Calculated properties

Q: What does r²SCAN+rVV10 give for P6422 TaSi2(10-11) on P-6m2 WC(10-10)?
A: The interface separation energy is 4.09 J/m2, the minimum distance across the interface d_min is 1.89 Å and the contact potential V_c is -0.841 eV.

Task: estimate the r²SCAN+rVV10 result for R-3m PtCoO2(0001) on Pm-3n Nb3Au(111).
Answer: interface separation energy 6.16 J/m2, minimum distance across the interface d_min 2.52 Å and contact potential V_c 1.40 eV

Task: estimate the r²SCAN+rVV10 result for antiperovskite Na3OCl(100) grown on cubic SrZrO3(100).
Answer: interface separation energy 1.85 J/m2, minimum distance across the interface d_min 2.02 Å and interface dipole Δ -0.756 eV

Task: estimate the r²SCAN+rVV10 result for Fm-3m Pd(110) on I-42d CdSnP2(110) (remark: this method failed a lab check: work of separation).
Answer: interface separation energy 3.23 J/m2

Task: estimate the r²SCAN+rVV10 result for α-Ta(100) grown on cubic ZrN(100).
Answer: interface separation energy 4.87 J/m2, minimum distance across the interface d_min 2.16 Å and contact potential V_c 1.95 eV

Q: What does r²SCAN+rVV10 give for trigonal BaZnO2(10-10) grown on trigonal HfSe2(0001)?
A: The interface separation energy is 0.378 J/m2, the minimum distance across the interface d_min is 2.62 Å and the interface dipole Δ is 0.0724 eV.

Q: What does r²SCAN+rVV10 give for fluorite-type NiSi2(110) grown on orthorhombic CaBr2(110) (remark: this method failed a lab check: work of separation)?
A: The interface separation energy is 0.222 J/m2.

Q: What does r²SCAN+rVV10 give for hexagonal WC(10-11) grown on hexagonal NbN(10-11), fit 2?
A: The interface separation energy is 6.57 J/m2, the minimum distance across the interface d_min is 2.16 Å and the contact potential V_c is 0.595 eV.

Task: estimate the r²SCAN+rVV10 result for orthorhombic BaTiO3(100) grown on cubic MgS(100).
Answer: interface separation energy 0.796 J/m2, minimum distance across the interface d_min 2.09 Å and interface dipole Δ -0.263 eV

Task: estimate the r²SCAN+rVV10 result for R-3 Zn2SiO4(11-20) on Pca21 ZrO2(110).
Answer: interface separation energy 1.67 J/m2, minimum distance across the interface d_min 1.99 Å and interface dipole Δ 1.92 eV

Q: What does r²SCAN+rVV10 give for Sn(100) on MgO(110) (rock salt structure) (remark: this method failed a lab check: a work of adhesion's change between two substrates)?
A: The work of interfacial separation per unit area is 0.970 J/m2, the W_ad (capped at 2γ_metal) is 0.970 J/m2 and the Young's contact angle is 50.7 °.
In the lab, Sn on MgO shows a work of adhesion of 0.084 J/m² (single crystal, (111) face, 873 K, liquid metal, from contact angle).

Q: What does r²SCAN+rVV10 give for orthorhombic RuB2(001) grown on fcc Cu(111), fit 2?
A: The interface separation energy is 3.30 J/m2, the minimum distance across the interface d_min is 2.08 Å and the contact potential V_c is -1.27 eV.